orthorhombic GaBiO3(100) [Pnma], against: CdTe by band alignment (HSE06, as a correction to r2SCAN+U+rVV10) → E_CBM − E_CBM(CdTe) at the HSE06 level 1.83 eV, HSE06 valence band offset (hole barrier) from CdTe 0.61 eV, HSE06 min(CBO, VBO) vs. CdTe 0.61 eV